Calculated properties

| crystal | symmetry | system | functional | remark | result |
|---|---|---|---|---|---|
| BaPdTe | I41md | - | r²SCAN | - | orientationally averaged effective hole mass (harmonic average) 0.266 m_0 |
| LaAlS3 | R-3c | - | r²SCAN | - | orientationally averaged effective hole mass (harmonic average) 0.494 m_0 |
| H4MnSOCl2 | C2 | - | r2SCAN+D3(BJ) | doubtful | orientationally averaged effective hole mass (harmonic average) 1.528 m_0 |
| Cu3AgCd2I8 | C2 | - | r²SCAN | - | orientationally averaged effective hole mass (harmonic average) 0.739 m_0; energy relative to the composition-weighted average of Ag2CdI4 and Cu2CdI4 in their I-42m forms 2.260 meV atom⁻¹ |
| PbGeI4 | C2/m | sheet, 1 layer | r2SCAN+rVV10 | doubtful | orientationally averaged effective hole mass (harmonic average) 0.955 m_0 |
| K2AuBr5 | C2/m | - | mBEEF | doubtful | orientationally averaged effective hole mass (harmonic average) 0.483 m_0 |
| SrMn2F6 | P-31m | - | r²SCAN | doubtful | orientationally averaged effective hole mass (harmonic average) 5.802 m_0 |
| NaHgF3 | R3c | - | DFT-LDA | doubtful | orientationally averaged effective hole mass (harmonic average) 2.248 m_0 |
| BaSrMgSi2O7 | P21 | - | mBJ | doubtful | orientationally averaged effective hole mass (harmonic average) 6.055 m_0 |
| HfTiSnS6 | R3 | nanosheet, 2 layers | DFT-LDA | - | orientationally averaged effective hole mass (harmonic average) 0.249 m_0 |
| Cs2PbCl6 | P-3m1 | - | N12 | doubtful | orientationally averaged effective hole mass (harmonic average) 3.940 m_0 |
| WMo2S3Te3 | Cm | nanosheet, 1 layer | rVV10 | - | orientationally averaged effective hole mass (harmonic average) 4.681 m_0 |